Computed values

* Σ77 (645)[11-2] symmetric tilt grain boundary in diamond-cubic Si: HSE06 hybrid DFT (remark: from thin grains and few k-points, so it can be tenths of an eV off; may depend on the cell's size) calculated forbidden gap 1.19 eV, E_HOMO − E_VBM,bulk 0.00 eV, lowest unoccupied level minus the bulk CBM 0.06 eV
* substrate-free 1L 2H-MoSe2 containing an intralayer Se interstitial: rev-vdW-DF2 preferred charge state when the Fermi level lies at the middle of the band gap 0.00 e
* β-Si3N4 (P63/m), Zr on Si's site, charge -1, spin 1/2, about Cs symmetry, nucleus: Zr with 5 N at 2.02 to 2.70 Å, part of the defect and with the most spin: r²SCAN on HSE06 geometries (remark: hardly checked against measurements for such a metal; the orbital term is left out, and may be large; the isotropic part lacks core polarization; in a test radical the isotropic part was over 25% off the all-electron value) ⁹¹Zr anisotropic hyperfine coupling constant b (A∥ = a + 2b) -16.9 MHz
* 4H-carborundum (P63mc), substitutional Al impurity at the Si site (Al_Si), 4H polytype, hexagonal (h) Si site, charge -1, no free-carrier scattering, 1e20 defects/cm³, averaged over directions: HSE06 (partly with r²SCAN force constants) + T-matrix and Boltzmann transport (remark: the same calculation in r2SCAN missed its lab check on dopants that give free carriers; the defect's scattering is probably a little low) reduction in lattice thermal conductivity at 300 K 11 %, defect-induced thermal resistivity at 300 K 0.26 m K/kW